First-principles data

crystal, case, functional, remark, energy of mixing from CdTiCl6 and CdTiBr6 as such sheets [meV/atom]
CdTiBr3Cl3, sheet, HSE03, doubtful: it includes the strain energy of another functional's geometry, -2.463